First-principles data

## HfCuGaGe (hafnium copper gallium germanide) (space group P4/nmm)
r2SCAN results
volume per atom: 16 Å3/atom